Computed values

| compound | method | remark | result |
|---|---|---|---|
| cubic Cu(111)/orthorhombic Te2SO7(010) interface | r²SCAN+rVV10 | - | shortest distance across 2.16 Å; interface dipole 0.307 eV |
| orthorhombic Ca2SiO4(100) with a cubic MgAg(100) overlayer | r²SCAN+rVV10 with HSE06 band edges | this method failed a lab check: a barrier's change between two metals on one substrate | electron barrier 1.23 eV; hole barrier 4.70 eV |
| Cmcm Pd3Te2(010) on P63/mmc ScAl3C3(0001) | r²SCAN+rVV10 | - | shortest distance across 2.17 Å; interface dipole 2.64 eV |
| orthorhombic FeP2(001)/hexagonal MoSe2(0001) heterojunction | r²SCAN+rVV10 with HSE06 band edges | - | valence offset (film less substrate) -0.156 eV; conduction offset (film less substrate) 0.0573 eV |
| hexagonal PtSn(10-10)/cubic CaF2(111) interface | r²SCAN+rVV10 | - | shortest distance across 2.46 Å; interface dipole 0.779 eV |
| 1L Bi2Se3 in contact with Tl(0001) | r²SCAN+rVV10 with HSE06 band edges | this method failed a lab check: a barrier's change between two contacts, against spectra | hole barrier 1.82 eV |
| Fd-3m Ge(110) on Pnma Sr3SiO(100) | r²SCAN+rVV10 with HSE06 band edges | - | valence offset (film less substrate) -0.00768 eV; conduction offset (film less substrate) -0.0200 eV |
| vertical WSTe/Mo0.5W0.5S2 heterostructure of monolayers | HSE06 with r²SCAN's spin-orbit shift | - | calculated lower sheet's gap 2.05 eV; calculated upper sheet's gap 1.65 eV |